cubic LiMgPdSn (F-43m, cubic) by vdW-DF-cx => bulk modulus B 75 GPa
hexagonal AlCu (P-6m2, hexagonal) by LDA (remark: without LO-TO splitting) => highest-frequency Γ mode without LO–TO splitting 320 1/cm
CoCl2 (P-3m1) by LDA+U => largest atomic spin magnetic moment 2.553 Bohr magnetons; vs measured: CoCl2 (rhombohedral, R-3m): ordered moment = 3.1 μB (for Co, neutron diffraction)
hexagonal AlBN2 (P-6m2, hexagonal), 4 GPa by GW (G₀W₀@LDA) => computed minimum direct band gap 3.331 eV
tetragonal Al8LaV4 (I4/mmm, tetragonal) by PBE => E_f -0.24 eV/atom
SSeSn, 2D sheet, both in-plane lattice constants changed by +1.2% by PBEsol (remark: without LO-TO splitting) => highest-frequency Γ mode without LO–TO splitting 318 1/cm
monoclinic SbSe5Ta (Pm, monoclinic) by PBE => crystal density 4.150 g cm⁻³, average distance from each atom to its closest neighbor 2.512 angstrom, unit-cell edge length a 7.060 angstrom, length of lattice vector b 3.923 angstrom, cell length c 10.08 angstrom, angle β between the conventional lattice vectors a and c 90.53 deg
HT-clinoenstatite magnesium metasilicate, ε = +2% along [010], all other strain components zero by PBEsol => computed bandgap energy 4.49 eV; vs measured: unstrained MgSiO3 (enstatite, Pbca): band gap = 8.8 eV (300 K, normal-incidence specular reflectance)
PbGeSSe (Pmn21) by rev-vdW-DF2 => crystal density 6.500 g cm⁻³, average distance from each atom to its closest neighbor 2.732 angstrom, unit-cell edge length a 4.075 angstrom, length of lattice vector b 11.65 angstrom, cell length c 4.205 angstrom, average nearest-neighbor distance at the 3-coordinate Pb site 2.911 angstrom
Cd2MnS2Se (P3m1), on the lattice of Cd2ZnS2Se by PBE => average distance from each atom to its closest neighbor 2.516 angstrom, average nearest-neighbor distance at the 4-coordinate Mn site 2.483 angstrom
InAlN2 (Cm) by PBEsol => crystal density 5.507 g cm⁻³, average distance from each atom to its closest neighbor 1.959 angstrom, unit-cell edge length a 12.13 angstrom, length of lattice vector b 3.307 angstrom, cell length c 5.771 angstrom, angle β between the conventional lattice vectors a and c 117.7 deg
trigonal AsGa3N2 (P3m1, trigonal) by PBE => crystal density 5.643 g cm⁻³, average distance from each atom to its closest neighbor 2.051 angstrom, unit-cell edge length a 3.471 angstrom, cell length c 8.804 angstrom, mean radius of the first coordination shell around the gallium site 2.055 angstrom
hexagonal Ag2In (P63/mmc, hexagonal), 2.5 GPa by CHGNet 0.3.0 (machine-learned potential) => mean atomic volume 19.2 Å³ per atom
ZnSiSb2 (P3m1), +3.6% uniaxial strain along [0001] by LDA => mean atomic volume 27.6 Å³ per atom
monoclinic GeNiPdSi (Pm, monoclinic) by PET-OMat-S (machine-learned potential) => Voigt–Reuss–Hill shear modulus 53.23 GPa, E_Hill 141.4 GPa
orthorhombic AlAs3GaIn (Pmm2, orthorhombic), uniaxial strain ε = +1.5% along [001] by PBEsol => mh* (harmonic average over directions) 0.083 m₀